## Ag2Cu2Al [P3m1]
EAM (force field) results
bulk modulus K: 110 GPa

## Cs1 S1 Se2 V1 [P-1]
PET-OMat-S (machine-learned potential) results
bulk modulus K: 17 GPa

## In2Po5 [C2/m]
PET-MAD-S 1.6+D3(BJ) (machine-learned potential) results
bulk modulus K: 24 GPa

## Ba2 Ir3 O8 [C2/m]
MACE-MPA-0 (machine-learned potential) results
bulk modulus K: 101 GPa